formula, case, functional, remark, diffusion barrier for 10 Å of travel starting at the global-minimum site [eV]
additional strontium atom in an amorphous SiBCN matrix containing 8% hydrogen, "charge q = 0, average of all cells", r2SCAN+rVV10 on r2SCAN geometries, not checked against measurements; the glass is a bond-switching model; the guest binds to a flaw of the glass in some cells, 2.51
Ni_i in amorphous ZnSnO3, "charge q = +2, average of all cells", r2SCAN+rVV10 on r2SCAN geometries, not checked against measurements; a learned potential made the glass; a lower path may be missing, 1.94
interstitial Ca in borosilicate glass at 4 B : 15 Si, "charge q = +2, average of all cells", DD-PBE0 on r2SCAN geometries, not checked against measurements; the glass is a bond-switching model, 1.12
interstitial Rh in a-SiOₓ with stoichiometry parameter x = 1.5, "charge q = 0, average of all cells", DD-PBE0 on r2SCAN geometries, not checked against measurements; the glass is a bond-switching model, 1.93
Ni_i in amorphous AlN, "charge q = 0, average of all cells", r2SCAN+rVV10 on r2SCAN geometries, not checked against measurements; a learned potential made the glass; a lower path may be missing, 2.72
an extra Ni atom in amorphous In2O3, "charge +2, mean over cells", r2SCAN+rVV10 on r2SCAN geometries, not checked against measurements; a learned potential made the glass; charge or spin leaves the guest in some cells; an electronic state is unsure, 2.36
"iridium interstitial in hydrogenated SiCN glass, 21 at.% hydrogen", "charge q = +1, average of all cells", DD-PBE0 on r2SCAN geometries, not checked against measurements; the glass is a bond-switching model; a saddle is unconfirmed; the guest binds to a flaw of the glass in some cells; a lower path may be missing, 5.97
an extra Zr atom in amorphous InGaZnO4, "charge +4, mean over cells", DD-PBE0 on r2SCAN geometries, not checked against measurements; a learned potential made the glass; a lower path may be missing, 4.06